Simulation summary

[HSE06 on r2SCAN geometries] amorphous indium zinc oxide with an atomic In:Zn ratio of 1:2, H atom (neighbours Zn at 1.64 Å (which has 3 O), Zn at 1.73 Å (3 O); nearest O at 2.56 and 2.69 Å) at an O vacancy with one H 3.9 Å away (charge -1; as H on metal; the missing O was bonded to 1 In and 3 Zn; the metals nearest to the vacant site are In at 1.7 Å, Zn at 1.8 Å, In at 2.4 Å, In at 2.5 Å and Zn at 3.2 Å) (remark: such values missed their lab check, which had only other elements; a learned potential made the glass; it may ionize in a larger cell; metals trap two of the electrons, and in HSE06 such forms are almost never as stable as charge +1; includes a lasting rearrangement of the glass; the sign means little, as η is near 1): ²H quadrupole coupling C_Q (eQV_zz/h) = 0.044 MHz, EFG asymmetry parameter η = 0.95
[DD-PBE0 on HSE06 geometries] monoclinic hafnium oxide, complex of tantalum on the hafnium site and nitrogen on the oxygen site (Ta(Hf)–N(O)), charge +1, spin 1/2, on the O site with 3 Hf at a mean 2.08 Å, about C1 symmetry, nucleus: Hf with 6 O at 2.03 to 2.24 Å and 1 N at 2.22 Å, 2.22 Å from the atom with the most spin (remark: this charge is never the stable one): Voronoi spin population of the atom = -0.006 electrons
[ωB97M-V//r2SCAN+rVV10] trisilylamine adsorbed on Ge(100)-(2×1), with one Cl on each dimer atom, not dissociated, surface concentration 0.78E14 cm-2 (remark: not checked against measurements; at best metastable, as a reacted form is lower in r2SCAN+rVV10): binding energy to the surface (negative if bound) = -0.45 eV
[transition-state theory on r2SCAN+rVV10] a-Ga2O3, one triplet O2 molecule, single-cell bottleneck, center-to-nearest-atom distance 1.44 Å in the pristine glass, closest approach 2.16 Å between O and Ga (remark: not checked against measurements; a learned potential made the glass; bonds of the glass change; the search can miss sites where the gas takes an electron or reacts; the gas only turns or shifts at the saddle; the gas is partly an ion, which semilocal DFT favours; some of the gas's spin passes to the glass; the barrier is only a lower bound for its path; a lower path may be missing; uncertain by an order of magnitude or more; a real film may be far more permeable): cell-specific log10 permeability (mol/(m s Pa), dilute gas, T = 25 °C) = -75.2, cell-specific log10 permeability (mol/(m s Pa), dilute gas, T = 200 °C) = -53.1, cell-specific log10 permeability (mol/(m s Pa), dilute gas, T = 400 °C) = -41.9
[PW6B95-D3(BJ)//ωB97X-D3(BJ)] gas-phase ligand-exchange reaction SnHCl + AlH3 → SnH2 + AlH2Cl (remark: not checked against measurements): enthalpy change from reactants to products at 298 K = -23.9 kJ mol⁻¹
[LAK on r2SCAN geometries] amorphous InGaZnO_x (In/Ga/Zn molar ratio 1/3/6), Zn atom (bonded to 5 O at 1.98 to 2.35 Å), non-defective cell, melt-quench realization 5 (remark: such values missed their lab check; a learned potential made the glass): C_Q(⁶⁷Zn) = 33.1 MHz
[r²SCAN] NbAl3 [I4/mmm], D022 structure, under a constant hydrostatic pressure of 4 GPa, in tension along [001], other stresses relaxed, stress and strain counted from the hydrostatic state (remark: past the first instability in r2SCAN): transverse strain ε_[100] under an applied tensile strain of 32.5% = -2.2 %
[G0W0@ωB97X-D3(BJ)//ωB97X-D3(BJ)] gaseous SiClBr3, name: tribromochlorosilane: ionization energy of occupied level 7, counted from the highest, degenerate levels grouped = 17.7 eV
[GGA-PBEsol] substitutional Sb on Si sites at the (103)[010] symmetric tilt grain boundary of C11b-MoSi2, 0.99 nm² per solute atom (remark: not checked against measurements): Rice-Wang change in cleavage work per impurity atom (negative when embrittling), impurity left in place on cleavage = -2.10 eV
[rev-vdW-DF2] bare ZrN(100), ordered monolayer of the phosphonic acid C18H39O3P (R-PO(OH)2 → RPO3H* + ½ H2, R = octadecyl), 3.18 molecules per nm², 1 per cell (remark: this kind of calculation missed its lab check): adlayer thickness from the outermost atom of the uncoated surface to that of the adsorbates, disregarding hydrogen = 16.6 angstrom
[harmonic transition-state theory on r2SCAN+rVV10//rev-vdW-DF2] reaction Ru(cymene)(chd)* → Ru(cyclo[C(C(CH3)2)CHCHC(CH3)CHCH])(chd)* + H* on Ru(0001) precovered with 7.5 O per nm², 1.59 nm² cell, chd: 1,3-cyclohexadiene, cymene: p-cymene (remark: the same calculation in rev-vdW-DF2 missed its lab check on clean surfaces' barriers; includes a transfer of charge that depends on the cell, and is probably overstated; may be too fast, as any rise to the separated fragments isn't counted): log10 of the forward rate coefficient in s⁻¹ at 200 °C = 6.5, log10 of the forward rate coefficient in s⁻¹ at 300 °C = 7.6, log10 of the forward rate coefficient in s⁻¹ at 400 °C = 8.4
[HSE06] α-alumina [#167], complex of gallium on the aluminum site and chlorine on the oxygen site (Ga(Al)–Cl(O)), most stable configuration of each charge state (remark: not checked against measurements): relaxation volume (charge state +1, electron reservoir at the VBM) = 14.2 Å^3, trace of the relaxation volume tensor for q = +1, EF at the CBM = 22.4 Å^3, linear strain dependence of the formation energy under in-plane biaxial tension on (001), defect charge +1, Fermi level pinned at the valence band edge = -275 meV/%, rate of change of the formation energy with uniaxial-stress tensile strain along [100], q = +1, Fermi energy at the valence band edge, lowest value over orientations = -114 meV/%, strain coefficient of the formation energy (tension positive) for uniaxial loading along [100] with free lateral relaxation, most positive over orientations, charge +1, Fermi level at EV = -86 meV/%
[HSE06] Se on Si's site near the interface of pseudomorphic Si0.75Ge0.25 on Si(001), in Si0.75Ge0.25, 2.1 Å from interface 1, bonded to 4 Si atoms (remark: one site in one model; this method missed its lab check): isotropic 29Si hyperfine splitting constant of the atom bearing the most spin density, in the +1 charge state = -39.0 MHz
[rev-vdW-DF2] dissociation of adsorbed Al(N(CH3)2)3Cl into adsorbed Al(N(CH3)2)3 and Cl on Al-terminated NiAl(100) (remark: this method missed its lab check; DFT didn't follow the whole path): activation barrier relative to the adsorbed reactant = 0.53 eV
[HSE06] β-Si3N4 [P63/m], Hf on Si's site next to a vacancy of N, in its lowest form at each charge (remark: the supercell may bias an open shell's anisotropy; not checked against measurements): ε(+1/0) − E_VBM at ΔV/V = -1.5% (hydrostatic) = 2.191 eV, ε(+1/0) − E_VBM at ΔV/V = +1.5% (hydrostatic) = 2.120 eV, ε(+1/0) − E_VBM at -2% biaxial (001) strain = 2.261 eV, ε(+1/0) − E_VBM at +2% biaxial (001) strain = 2.059 eV, Fermi level above EV at which the stable charge state changes between +1 and 0, for the lowest-energy defect orientation at -1% strain under uniaxial stress along [100] = 2.225 eV, Fermi level above EV at which the stable charge state changes between +1 and 0, for the lowest-energy defect orientation at +1% strain under uniaxial stress along [100] = 2.201 eV
[rev-vdW-DF2] lone Ir adatom on biaxially stretched single-layer WSe2 (3% tensile strain) (remark: the same calculation in r2SCAN+rVV10 missed its lab check on barriers): lowest-barrier direction's hop activation energy = 1.290 eV